Computed values

At the RPBE level, C diffusion along the Σ13 (31-40)[0001] symmetric tilt grain boundary in hcp Ru (remark: the same calculation in r2SCAN missed its lab check) shows an energy of the substitutional C above the most stable state of C there of 0.92 eV and an energy of the interstitial C above the most stable state of C there of 0.00 eV.
At the rev-vdW-DF2 level, the reaction CHCHCHCHCCH* + O* → CHCHCCHCCH* + OH* on Ir(100) (remark: this method missed its lab check) shows an activation barrier from the separately adsorbed reactants of 1.28 eV.
According to rev-vdW-DF2 on r2SCAN+rVV10 geometries, the reaction Ge-O + HCl → Ge-Cl + H-O of one molecule with one Ge-O bond in a-GeO2 (attack on the Ge of an GeO4 unit at one 1.75 Å bond chosen for a low saddle point, leaving O shared by 2 Ge with a bridging angle of 119°) (remark: the same calculation in r2SCAN+rVV10 missed its lab check on reaction energies; a learned potential made the glass) has a reaction energy (from the free gas and the empty glass, negative if favourable) of -0.36 eV.
According to HSE06 on r2SCAN geometries, an H atom (neighbours Ga at 1.62 Å (which has 4 O), Zn at 1.66 Å (3 O); nearest O at 2.45 and 2.62 Å) at an O vacancy holding one H (charge -1; as H on metal; the missing O was bonded to 1 In, 1 Ga and 2 Zn; nearest metals Ga at 1.8 Å, Zn at 1.8 Å, In at 2.4 Å, Zn at 2.4 Å and Ga at 2.6 Å) in amorphous mixed oxide of indium, gallium and zinc in the atomic proportions 3:2:1 (remark: such values missed their lab check, which had only other elements; a learned potential made the glass; it may ionize in a larger cell; metals trap two of the electrons, and in HSE06 such forms are almost never as stable as charge +1) has a quadrupole coupling C_Q of ²H of 0.093 MHz and a field-gradient asymmetry η of 0.24.
At the r²SCAN level, a substitutional vanadium impurity at the Si site neighboring the C self-interstitial in 4H-silicon carbide (energetically preferred configuration in each charge state) (remark: the spin is unsure; not checked against measurements) shows a transition level above valence band (+1/0) of 0.91 eV, a pressure coefficient of the transition level's height above the valence band (+1/0) of 7 meV/GPa and a pressure coefficient of the transition level's depth below the conduction band (+1/0) of -5 meV/GPa.
According to ωB97X-D3(BJ), the gas-phase protolysis InCp + N2H4 → In(NH2NH) + CpH has a In-N distance (new bond in the first product) of 2.09 Å, a In-N Mayer bond order (new bond in the first product) of 0.96, a Hirshfeld charge on the In in the first product of 0.28 e, a H-C distance (new bond in the second product) of 1.11 Å and a H-C Mayer bond order (new bond in the second product) of 0.92.
According to r2SCAN ΔSCF on HSE06 geometries, a Ga atom (bonded to 4 O at 1.80 to 1.89 Å; 1.2 Å from the defect's centre; 0.8 Å into the amorphous InGaZnO4 from the interface) at an O vacancy with added 2 H (charge +4; 1.9 Å into the amorphous InGaZnO4 from the interface) in a stack of a-Al2O3/a-InGaZnO4 stack (remark: atoms' shifts narrowly missed their lab check; one small model of the interface; includes a wider rearrangement of the stack; atoms move off their sites; the passivant doesn't stay bonded at the defect) has a core-level Ga 2p binding-energy shift (relative to the same atom without the defect) of 1.98 eV.
According to TASK on r2SCAN geometries, c-SrTiO3:Ge (Pm-3m) with Ge_Ti on 6.25% of Ti sites, 1.0×10²¹ cm⁻³ (neutral dopants arranged periodically, fixed undoped r2SCAN cell, without spin-orbit interaction) (remark: not checked against measurements) has a number of free carriers per dopant in the host's bands of 0.00.
At the ωB97M-V//r2SCAN+rVV10 level, the etch reaction PbF2(s) + 2 HNMe2(g) → Pb(NMe2)2(g) + 2 HF(g) of PbF2 (bulk) (Fm-3m) (remark: only r2SCAN+rVV10 has a lab check's verdict) shows an overall reaction energy per atom removed of 4.32 eV.
According to HSE06 on r2SCAN geometries, GaAs:Sb (F-43m, N_Sb = 6.9×10²⁰ cm⁻³, 3.12% of As sites) (neutral dopants arranged periodically, fixed undoped r2SCAN cell, without spin-orbit interaction) (remark: not checked against measurements) has a number of free carriers per dopant in the host's bands of 0.00, a calculated band gap of the undoped host of 1.304 eV and a calculated gap between the doped cell's filled and empty bands (at the sampled k-points) of 1.293 eV.
At the HSE level, V_O near the interface of orthorhombic HfO2 with its (100) face on amorphous SiO2 (site 3.0 Å deep in the orthorhombic HfO2 layer from interface 2, bound to 4 Hf atoms) (remark: one site in one model; this method missed its lab check) shows an effective correlation energy U (charge 0) of 1.35 eV and an effective correlation energy U (charge -1) of -0.28 eV.
According to ωB97M-V//r2SCAN+rVV10, the reaction Sn* + 4 F* + Zn(C2H5)2(g) → Sn vacancy + SnF3(C2H5)(g) + ZnF(C2H5)(g) at a top Sn atom (originally bonded to 6 F) on SnF4(001) (1.65 nm² cell) (remark: r2SCAN+rVV10 missed its lab check on which materials etch) has an overall reaction energy per atom removed of 3.25 eV.
According to TASK on r2SCAN+rVV10 geometries, a shorted capacitor of polar (Pca21) HfO2 (001) between Ti-ended TiN(111) electrodes (8 cation planes thick, rock-salt TiN strained to fit the film, abrupt single-domain model, polarization counted from cubic fluorite, with 1 O added for each outermost cation at its top interface, at the top electrode) (remark: the same calculation in r2SCAN+rVV10 missed its lab check; includes any change in the interface's bonding) has a change in the electron barrier on polarization switching (pointing away from the electrode minus toward it) of 0.89 eV.
At the HSE06-D3(BJ) on r2SCAN+rVV10 geometries level, one Se atom on free-standing graphene with a six-atom hole (one ring) whose 6 rim atoms each carry one H (remark: r2SCAN+rVV10 missed the one such barrier measured; partly strain, at r2SCAN+rVV10's lattice constant) shows an energy relative to the free atom (at the transition state for passing through) of 0.50 eV.
According to DD-PBE0 on HSE06 geometries, a substitutional Hf impurity at the Al site neighboring a substitutional Si impurity at the Al site in alpha-alumina (R-3c) (charge -1, spin 1/2, about C3 symmetry, nucleus: O with 3 Al at 1.85 to 1.95 Å and 1 Si at 1.87 Å, 1.87 Å from the atom with the most spin, mean of 3 alike) (remark: this charge is never the stable one) has an isotropic ¹⁷O hyperfine coupling a of -94.2 MHz, an axial ¹⁷O hyperfine coupling b (A∥ = a + 2b) of -12.9 MHz, a quadrupole coupling eQVzz/h of ¹⁷O of 2.03 MHz and a net spin on the atom (in its Voronoi cell) of 0.088 electrons.
At the r²SCAN level, a free-standing 1.13 nm thick (10-11) film of NbSi2 (P6222) (29 atomic layers, both faces Si-terminated and cut 0.67 Å above the next Si layer, 300 K, current along [1-210]) (remark: not checked against measurements; partly reconstructed from the ideal cut) shows a ballistic conductance per width (Fermi level shifted by -0.2 eV) of 2.18 G₀/nm, a ballistic conductance per width (Fermi level shifted by -0.1 eV) of 2.00 G₀/nm, a ballistic conductance per width (Fermi level shifted by +0.1 eV) of 2.78 G₀/nm and a ballistic conductance per width (Fermi level shifted by +0.2 eV) of 2.75 G₀/nm.